Tl2BiOF5 (I4mm) by SevenNet-0 (machine-learned potential) => lowest q = 0 optical phonon frequency ν_opt (minus sign if imaginary) -46.74 1/cm
Ti2SSeTe2 (P3m1) by r²SCAN+rVV10 => lowest q = 0 optical phonon frequency ν_opt (minus sign if imaginary) 23.07 1/cm
Cd4SnTe5 (I4/mmm) by r2SCAN => lowest q = 0 optical phonon frequency ν_opt (minus sign if imaginary) 27.19 1/cm
Ga3NSb2 (I-4m2), fixed In3NSb2 cell by HSE06 => lowest q = 0 optical phonon frequency ν_opt (minus sign if imaginary) -201.2 1/cm
rocksaline MgMoN2, +1.5% equibiaxial strain in (10-10) by HSE06 => lowest q = 0 optical phonon frequency ν_opt (minus sign if imaginary) 114.8 1/cm
AlGaSb2O8 (P2), (001) plane strained biaxially by +1%, remaining dimensions unchanged by PBEsol => lowest q = 0 optical phonon frequency ν_opt (minus sign if imaginary) 164.7 1/cm, average ε∞ 4.540, directionally averaged long-wavelength refractive index 2.131
LiBa2NS (P4/mmm) by PBEsol => lowest q = 0 optical phonon frequency ν_opt (minus sign if imaginary) -43.64 1/cm, reflectivity at 589 nm 21.36 %, 589 nm refractive index 2.653, imaginary refractive index (589 nm) 0.388, 193 nm refractive index 1.974, imaginary refractive index (193 nm) 1.710
Pd2FeAu (P4/mmm) by PET-OMat-S (machine-learned potential) => lowest q = 0 optical phonon frequency ν_opt (minus sign if imaginary) 76.79 1/cm
Hg4Zn2S3Se3 (P3m1), -0.75% equibiaxial strain in (0001) by PET-OMAD-S (machine-learned potential) => lowest q = 0 optical phonon frequency ν_opt (minus sign if imaginary) 16.62 1/cm
Li2Ga (Cmcm) by PET-MAD-S 1.6 (machine-learned potential) => lowest q = 0 optical phonon frequency ν_opt (minus sign if imaginary) 75.73 1/cm
MgHg3ZnTe5 (R3m), [11-20] axis strained uniaxially by +1.2% by r2SCAN => lowest q = 0 optical phonon frequency ν_opt (minus sign if imaginary) 16.54 1/cm
KSnS3 (P-1), -3% equibiaxial strain in (001) by r2SCAN => lowest q = 0 optical phonon frequency ν_opt (minus sign if imaginary) 64.26 1/cm
ordered RbCl0.25Br0.75 (Pm-3m) by PBEsol => lowest q = 0 optical phonon frequency ν_opt (minus sign if imaginary) 32.17 1/cm, average ε∞ 2.536, directionally averaged long-wavelength refractive index 1.592, birefringence Δn (ne − no) 0.000
Mg4STe3 (R3m) by PBEsol => lowest q = 0 optical phonon frequency ν_opt (minus sign if imaginary) 28.36 1/cm
Sc2GeSb (R-3m), fixed Sc2SnSb cell by MACE-MPA-0 (machine-learned potential) => lowest q = 0 optical phonon frequency ν_opt (minus sign if imaginary) 96.87 1/cm
HfTi3Si2 (P-3m1) by PBEsol => lowest q = 0 optical phonon frequency ν_opt (minus sign if imaginary) 145.1 1/cm
CaAgSeBr (R-3m) by LDA => lowest q = 0 optical phonon frequency ν_opt (minus sign if imaginary) 39.68 1/cm
GeBi2Se4 (R3m) by rVV10 => lowest q = 0 optical phonon frequency ν_opt (minus sign if imaginary) 31.37 1/cm
Ta3Sb (Pm-3n) by r2SCAN => lowest q = 0 optical phonon frequency ν_opt (minus sign if imaginary) 89.22 1/cm
ordered As2Se1.5Te1.5 (Cm), -2% equibiaxial strain in (100) by rVV10 => lowest q = 0 optical phonon frequency ν_opt (minus sign if imaginary) 35.19 1/cm
Ba4AsBiO (I4mm) by PBEsol => lowest q = 0 optical phonon frequency ν_opt (minus sign if imaginary) 35.65 1/cm, isotropic average of the lattice thermal conductivity tensor at room temperature 0.661 W m-1 K-1, 300 K lattice thermal conductivity (LTC) transverse to the c axis 0.730 W m-1 K-1, lattice thermal conductivity parallel to c (300 K) 0.525 W m-1 K-1, isotropic average of the lattice thermal conductivity tensor at room temperature in the absence of isotopic disorder 0.662 W m-1 K-1
Pb2SnCdSe4 (Pm) by r2SCAN => lowest q = 0 optical phonon frequency ν_opt (minus sign if imaginary) 21.19 1/cm, average ε∞ 8.637, directionally averaged long-wavelength refractive index 2.939
GaBAs2 (R3m), at 5 GPa by r2SCAN => lowest q = 0 optical phonon frequency ν_opt (minus sign if imaginary) 83.58 1/cm
NaGeO6I (P312), -2% equibiaxial strain in (0001) by HSE06 => lowest q = 0 optical phonon frequency ν_opt (minus sign if imaginary) 149.9 1/cm